Simulation summary

1. amorphous phase of CoSi, quenched from the melt: DFT-PBEsol (remark: a learned potential made the glass) d_min(Co–Co) 2.33 Å, shortest d(Co–Si) 2.13 Å, d_min(Si–Si) 2.32 Å